Relaxed structures from a DFT study of these cases:
- Ag on Mo's site in Mo3Si (Pm-3n)
- Ag on Si's site in Mo3Si (Pm-3n)
- interstitial Ag in Mo3Si (Pm-3n)
- an added Ag atom in Mo3Si (Pm-3n)
- dissolved Ag in Mo3Si (Pm-3n)
- Ag migration by the interstitial mechanism in Mo3Si (Pm-3n)
- Ag migration by the vacancy mechanism in Mo3Si (Pm-3n)

They can include metastable forms and reference structures, such as a clean host or a free molecule. Learned potentials proposed many of the starting structures, and made any amorphous part.

The perfect supercell (96 Mo and 32 Si atoms), relaxed in r2SCAN:
128
Lattice="9.7681 0 9.7681 0 9.7681 9.7681 0 -9.7681 9.7681" pbc="T T T"
Mo 1.217 0 2.441
Mo 2.438 -1.221 4.883
Si 4.88 0 4.883
Mo 2.438 1.221 4.883
Mo 1.217 -4.884 7.325
Si 2.438 -2.442 7.325
Mo 1.217 0 7.325
Mo 3.659 -0.001 7.325
Mo 6.102 0 7.325
Si 2.438 2.442 7.326
Mo 1.217 4.884 7.325
Mo 4.88 -2.442 8.546
Mo 4.88 2.442 8.546
Mo 2.438 -6.106 9.767
Si 4.88 -4.884 9.767
Mo 2.438 -3.664 9.767
Mo 2.438 -1.222 9.767
Mo 7.322 -1.221 9.767
Si 4.88 0 9.767
Si 9.764 0 9.767
Mo 2.438 1.22 9.767
Mo 7.322 1.221 9.767
Mo 2.438 3.663 9.768
Si 4.88 4.884 9.767
Mo 2.438 6.104 9.767
Mo 4.88 -2.442 10.988
Mo 4.88 2.442 10.988
Si 2.438 -7.326 12.209
Mo 1.217 -4.884 12.209
Mo 3.659 -4.884 12.209
Mo 6.101 -4.884 12.209
Si 2.438 -2.442 12.209
Si 7.322 -2.442 12.209
Mo 1.217 0 12.209
Mo 3.659 0 12.209
Mo 6.101 0 12.209
Mo 8.543 0 12.209
Si 2.438 2.442 12.209
Si 7.322 2.442 12.209
Mo 1.217 4.884 12.209
Mo 3.659 4.884 12.209
Mo 6.101 4.884 12.209
Si 2.438 7.326 12.209
Mo 4.88 -7.326 13.43
Mo 4.88 -2.442 13.43
Mo 9.764 -2.442 13.43
Mo 4.88 2.442 13.43
Mo 9.764 2.442 13.43
Mo 4.88 7.326 13.43
Mo 2.438 -6.105 14.652
Mo 7.322 -6.105 14.651
Si 4.88 -4.884 14.651
Si 9.764 -4.885 14.651
Mo 2.438 -3.664 14.651
Mo 7.322 -3.663 14.651
Mo 2.438 -1.221 14.651
Mo 7.322 -1.221 14.651
Si 4.88 0 14.651
Si 9.764 0 14.651
Mo 2.438 1.22 14.651
Mo 7.322 1.221 14.651
Mo 2.438 3.663 14.652
Mo 7.322 3.663 14.651
Si 4.88 4.884 14.651
Si 9.764 4.884 14.651
Mo 2.438 6.105 14.651
Mo 7.322 6.105 14.651
Mo 4.88 -7.326 15.872
Mo 4.88 -2.442 15.872
Mo 9.764 -2.442 15.872
Mo 4.88 2.442 15.872
Mo 9.764 2.442 15.872
Mo 4.88 7.326 15.872
Si 7.322 -7.326 17.093
Mo 3.659 -4.885 17.093
Mo 6.101 -4.884 17.093
Mo 8.543 -4.884 17.093
Si 2.438 -2.442 17.093
Si 7.322 -2.442 17.093
Mo 1.217 -0.001 17.093
Mo 3.659 0 17.093
Mo 6.101 0 17.093
Mo 8.543 0 17.093
Si 2.438 2.441 17.093
Si 7.322 2.442 17.093
Mo 3.659 4.884 17.093
Mo 6.101 4.884 17.093
Mo 8.543 4.884 17.093
Si 7.322 7.326 17.093
Mo 9.764 -7.326 18.314
Mo 4.88 -2.442 18.314
Mo 9.764 -2.442 18.314
Mo 4.88 2.442 18.314
Mo 9.764 2.442 18.314
Mo 9.764 7.326 18.314
Mo 7.322 -6.105 19.535
Si 9.764 -4.884 19.535
Mo 7.322 -3.663 19.535
Mo 2.438 -1.221 19.535
Mo 7.322 -1.221 19.535
Si 4.88 0 19.536
Si 9.765 0 19.535
Mo 2.438 1.22 19.535
Mo 7.322 1.221 19.535
Mo 7.322 3.663 19.535
Si 9.764 4.884 19.535
Mo 7.322 6.105 19.535
Mo 9.764 -7.326 20.756
Mo 4.88 -2.442 20.756
Mo 9.764 -2.442 20.756
Mo 4.88 2.442 20.756
Mo 9.764 2.442 20.756
Mo 9.764 7.326 20.756
Mo 8.543 -4.884 21.977
Si 7.322 -2.442 21.977
Mo 3.659 0 21.978
Mo 6.101 0 21.977
Mo 8.543 0 21.977
Si 7.322 2.442 21.977
Mo 8.543 4.884 21.977
Mo 9.764 -2.442 23.198
Mo 9.764 2.442 23.198
Mo 7.322 -1.221 24.419
Si 9.764 0 24.419
Mo 7.322 1.221 24.419
Mo 9.764 -2.442 25.64
Mo 9.764 2.442 25.64
Mo 8.543 0 26.861
